Calculated properties

Calculations on a complex of a S-for-O substitution and a W-for-Hf substitution (S_O–W_Hf) in monoclinic HfO2 (charge-state-specific ground-state geometry) with DD-r2SCAN (remark: not checked against measurements) yield a relaxation volume (charge 0) of 0.3 Å³.
Calculations on the bcc Mo(001) / 6.7 F atoms per nm² / bcc Mo(001) junction (listed from the bottom up, close-packed rows parallel) with r2SCAN (remark: this method missed its lab check; an idealized interface; a lower electronic state may exist; it has moments that may be an artifact) yield a work of separation (at the weakest cut) of 3.11 J/m².
With r2SCAN ΔSCF on r2SCAN+rVV10 geometries, we obtain for a surface N atom (bonded to 3 Si, and to Al of the adsorbate; level with the adsorbate-free surface's top heavy atom) beside reacted AlCl3 (split into AlCl (on N) and 2 × Cl (on Si)) on clean β-Si3N4(10-10) slab (0.76 nm⁻² coverage) (remark: its lab check passed, but had no case like this; other products may be lower) a core-level N 1s binding energy (from the vacuum level of the adsorbate-free surface, calibrated to one measured line) of 404.32 eV, a core-level N 1s binding-energy shift (relative to the substrate's own line) of 0.81 eV, an initial-state part of the N 1s shift (relative to the substrate's own line) of 0.86 eV and a final-state (screening) part of the N 1s shift (relative to the substrate's own line) of -0.05 eV.
With HSE06-D3(BJ)//r2SCAN+rVV10, we obtain for the reaction O-Ge(OEt)3* + Te(SiMe3)2 → O-Ge(OEt)2(Te(SiMe3))* + SiMe3(OEt) (ligand swap with a co-reactant; following O-H* + Ge(OEt)4 → O-Ge(OEt)3* + EtOH; the grafted Ge is bonded to one O of the surface) on low-cristobalite SiO2(101) carrying 4.9 single (Q³) SiOH groups per 100 Å² (lateral cell size 1.63 nm²) a lowest unoccupied level of the slab (after the step, with any gaseous product gone, relative to vacuum) of -1.31 eV.